Compound; System; Theory; Remark; Quadrupole coupling C_Q of ¹⁷O [MHz]
amorphous InGaZnO4; "O atom (bonded to 3 Ga; 3.84 Å from the defect) at an O vacancy holding one H (charge +1; as H on metal; the missing O was bonded to 2 Ga and 1 Zn; nearest metals Ga at 1.8 Å, Zn at 2.0 Å, Ga at 2.8 Å, Zn at 3.2 Å and In at 3.3 Å)"; HSE06 on r2SCAN geometries; "such values missed their lab check; a learned potential made the glass"; 6.06